TiMoAl6 in P4/mmm, neutral Ti vacancy, 32-atom cell by r2SCAN-L => density of states within about 0.4 eV of the Fermi energy 0.385 states/eV per atom
Hf2TiSe3Te3 in P3m1 by r2SCAN meta-GGA (remark: doubtful) => density of states within about 0.4 eV of the Fermi energy 0.240 states/eV per atom
rock salt ZrC, gallium-for-zirconium substitution (Ga_Zr), 1 out of 16 by OFR2 => density of states within about 0.4 eV of the Fermi energy 0.232 states/eV per atom
TaWRu6 in P4/mmm, neutral tantalum-on-tungsten antisite (Ta_W), 32 atoms per supercell by HSE06 hybrid DFT => density of states within about 0.4 eV of the Fermi energy 0.827 states/eV per atom
IrGe4 in P3_121, yttrium-for-iridium substitution (Y_Ir), 1 out of 6 by DFT (PBEsol) => density of states within about 0.4 eV of the Fermi energy 0.317 states/eV per atom
MgHf2Pd9 in P4/mmm, neutral Pd vacancy (site 2 of 4), 24-atom cell by DFT (PBEsol) => density of states within about 0.4 eV of the Fermi energy 0.496 states/eV per atom
FeIn2O4 in I41/amd by r2SCAN meta-GGA (remark: doubtful) => density of states within about 0.4 eV of the Fermi energy 0.210 states/eV per atom
Mg3Rh3In in R-3m by TPSS => density of states within about 0.4 eV of the Fermi energy 0.303 states/eV per atom
Y7Ga3N2 in P2/m by HISS => density of states within about 0.4 eV of the Fermi energy 0.283 states/eV per atom
Ca3Ni2Zn2Sb4 in P-3m1, neutral nickel-site vacancy (V_Ni), 33 atoms per supercell by DFT (PBEsol) => density of states within about 0.4 eV of the Fermi energy 0.547 states/eV per atom, spin polarization near EF -3.87 %, net magnetic moment of the simulation cell (spin only) 0.573 μ_B, largest local spin magnetic moment μ_spin 0.082 μ_B
Y2Rh3GaGe4 in P-4m2, cadmium-for-gallium substitution (Cd_Ga), 1 out of 4 by DFT (PBEsol) => density of states within about 0.4 eV of the Fermi energy 0.478 states/eV per atom
CoNi2CuAl4 in R-3m by HSE06 hybrid DFT => density of states within about 0.4 eV of the Fermi energy 0.261 states/eV per atom
CoCu3Al6 in P3m1 by DFT (PBEsol) => density of states within about 0.4 eV of the Fermi energy 0.205 states/eV per atom
Ca2Mg3Ga in R-3m by HSE03+SOC => density of states within about 0.4 eV of the Fermi energy 0.541 states/eV per atom
hexagonal TaB2, cadmium-for-tantalum substitution (Cd_Ta), 1 out of 24 by DFT (PBEsol) => density of states within about 0.4 eV of the Fermi energy 0.305 states/eV per atom
Nb2MoAl9 in C2/m by HSE06 hybrid DFT => density of states within about 0.4 eV of the Fermi energy 0.116 states/eV per atom, spin polarization near EF 12.74 %, largest local spin magnetic moment μ_spin 0.556 μ_B
Y5NiPb3 in P6_3/mcm, cobalt-for-nickel substitution (Co_Ni), 1 out of 4 by DFT (PBEsol) => density of states within about 0.4 eV of the Fermi energy 0.736 states/eV per atom
HfZr3SeTe7 in Pm, neutral tellurium-site vacancy (V_Te) (site 5 of 7), 24 atoms per supercell by rVV10 => density of states within about 0.4 eV of the Fermi energy 0.486 states/eV per atom
TaIr in Pmma, scandium-for-tantalum substitution (Sc_Ta) (site 2 of 2), 1 out of 12 by HISS => density of states within about 0.4 eV of the Fermi energy 0.543 states/eV per atom
AgCuS6 in P-1, neutral silver-on-copper antisite (Ag_Cu), 32 atoms per supercell by DFT-LDA => density of states within about 0.4 eV of the Fermi energy 0.294 states/eV per atom
Heusler ZrAu2In in Fm-3m, neutral Au vacancy, 32-atom cell by r2SCAN meta-GGA => density of states within about 0.4 eV of the Fermi energy 0.323 states/eV per atom
MgY3Ag4 in P4/mmm, neutral silver-site vacancy (V_Ag), 32 atoms per supercell by r2SCAN meta-GGA => density of states within about 0.4 eV of the Fermi energy 0.700 states/eV per atom
TaNbPd in P4/nmm by DFT (PBEsol) => density of states within about 0.4 eV of the Fermi energy 0.762 states/eV per atom
MgV2Ga4 in I4/mmm, neutral gallium-site vacancy (v_Ga), 28 atoms per supercell by r2SCAN meta-GGA => density of states within about 0.4 eV of the Fermi energy 0.537 states/eV per atom
RuRh2Ga3 in P4/mmm, neutral ruthenium-on-rhodium antisite (Ru_Rh), 24 atoms per supercell by DFT (PBEsol) => density of states within about 0.4 eV of the Fermi energy 0.393 states/eV per atom
Zr5C3N2 in C2/m, niobium-for-zirconium substitution (Nb_Zr) (site 3 of 3), 1 out of 15 by HSEsol => density of states within about 0.4 eV of the Fermi energy 0.206 states/eV per atom
PtCoO2 in R-3m by DFT-LDA => density of states within about 0.4 eV of the Fermi energy 0.302 states/eV per atom
AuAg15In4 in P4/mmm, neutral silver-site vacancy (V_Ag) (site 5 of 6), 40 atoms per supercell by EV93 => density of states within about 0.4 eV of the Fermi energy 0.311 states/eV per atom
Hf6ZrN7 in C2/m, carbon-for-nitrogen substitution (C_N) (site 3 of 4), 1 out of 21 by HSE06 hybrid DFT => density of states within about 0.4 eV of the Fermi energy 0.254 states/eV per atom
KSrNb2O6 in Cmmm, selenium-for-oxygen substitution (Se_O) (site 2 of 2), 1 out of 18 by HSEsol => density of states within about 0.4 eV of the Fermi energy 0.157 states/eV per atom
Zr3In in P6_3/mmc, neutral zirconium-on-indium antisite (Zr_In) (site 1 of 2), 32 atoms per supercell by DFT (PBEsol) (remark: doubtful: the average over energy may be far from the value at the Fermi level itself, and can even change the other way) => density of states within about 0.4 eV of the Fermi energy 1.001 states/eV per atom
TiWMo2Si8 in P4/mmm, neutral Ti vacancy, 48-atom cell by r2SCAN meta-GGA => density of states within about 0.4 eV of the Fermi energy 0.213 states/eV per atom